ordered PbS0.2Se0.8 (space group I4/mmm, no. 139) (-0.75% biaxial strain in the (110) plane) was studied in PBE, where its calculated smallest direct gap equals 0.282 eV.
cubic perovskite cesium trifluorostannate was studied in r2SCAN, where its calculated smallest direct gap equals 1.748 eV.